Calculated properties

AmP [Fm-3m] by HSE06 => magnetic moment per atom 3.00 μB per atom
In6AlP2As5 [R3m] by MACE-MPA-0 (machine-learned potential) => E_form -0.26 eV atom⁻¹
Ni2PtPdFe2Co2 [P2/m, monoclinic] by GGA-PBEsol => atomic volume 12.0 Å3/atom
Ti2WRu [P4/mmm], neutral Ru-on-W antisite, 32-atom cell by r2SCAN+D3(BJ) => density of states within about 0.4 eV of the Fermi energy 0.707 states/eV per atom
Ru3Nb2Ti (110) [P4/mmm, tetragonal], 6.4 Å thick by r2SCAN+SOC (remark: doubtful: it includes the strain energy of another functional's geometry) => surface energy σ 2.40 J/m^2
Al6InScN8 [C2/m, monoclinic], P_{N} center (site 3 of 4), 12.5% P doping by r²SCAN => average of the 6 shortest interatomic distances from the doping site 2.766 angstrom, change in average atomic volume 30.02 %
Zr2Lu2O7 (110) [C2/m, monoclinic], 5.4 Å thick by HSE06 => theoretical energy gap 4.83 eV
Pt2Sn2S5Se3 [Pm, monoclinic] by r2SCAN+D3(BJ) => length of lattice vector a 6.328 angstrom, b lattice parameter 3.661 angstrom, lattice parameter c 11.56 angstrom
TiNbCN [P-6m2], neutral Nb vacancy (next to 4 C and 1 N), 36-atom cell by GGA-PBEsol => density of states within about 0.4 eV of the Fermi energy 0.382 states/eV per atom
NiPtFe2 (10-10) [R-3m, rhombohedral], 6.0 Å thick by HSE06 => theoretical energy gap 0.00 eV
NaTlO2 [I41/amd], Zn substituting for Na, 1 in 8 by r2SCAN+D3(BJ)+SOC (remark: doubtful: it includes the strain energy of another functional's geometry) => substitution energy 1.07 eV
NaO3 [Imm2], (110) surface, 13.4 Å film by PBEsol+D3(BJ) (remark: doubtful: it includes the strain energy of another functional's geometry) => surface energy σ 0.22 J/m^2